The reaction ZnI* + F* + SiI4(g) → ZnI2* + SiFI3(g) at a top Zn atom (originally bonded to 5 F) on ZnF₂(110) (1.65 nm² slab cell) was studied in rev-vdW-DF2//r2SCAN+rVV10 (remark: not checked against measurements; a state may be metastable), where its reaction energy of the ligand's uptake equals -0.66 eV.

Na on Li's site in ferroelectric LiTaO3 [R3c] (with the pure elements as reservoirs) was studied in r2SCAN with HSE06 band edges (remark: not checked against measurements), where its formation energy with Fermi level in mid gap equals 0.73 eV and its most stable charge with Fermi level in mid gap equals 0.00 e.